At the r2SCAN+rVV10 level, neutral phosphorus on the cobalt site (P_Co) in KH₂CoPO₅ [Pmn2₁] (periodic cell with 40 atoms) shows a calculated widest gap near the Fermi level of 0.742 eV and a calculated gap between filled and empty levels of 0.258 eV.